DFT results

Formula & Symmetry & System & Method & Density of states within about 0.4 eV of the Fermi level [states/eV per atom] \\
\hline
AgAu$_{2}$Pd & P2/m & point defect Mg$_\text{Au}$ (next to 2 Ag, 6 Au and 4 Pd), 12.5% Mg-doped & DFT-PBEsol & 0.302 \\
Hf$_{3}$N$_{4}$Ti & Pmmm & - & DFT-PBEsol & 0.328 \\
In$_{5}$N$_{2}$P$_{3}$ & Cm & point defect Ru$_\text{In}$ (site 4 of 5), 1 in every 15 substituted & DFT-r2SCAN & 0.107 \\
Sn2Pb3Si3 & P3m1 & P substituting for Si (site 1 of 3), 8.33% P & DFT (LDA) & 0.195 \\